How well do first-principles methods describe tau-Co20Al3B6?

### Net moment
| source | value | notes |
|---|---|---|
| DFT-PBEsol | 0.596 μB/atom | calculated |
| DFT-r2SCAN | 0.796 μB/atom | calculated |
| DFT-PBE | 0.619 μB/atom | calculated |
| lab | 0.41 μB | saturation moment per atom, Cr23C6 type |
| lab | 0.462 μB | saturation moment per atom, tau (Cr23C6 type), per Co atom, extrapolated to 0 K and infinite field |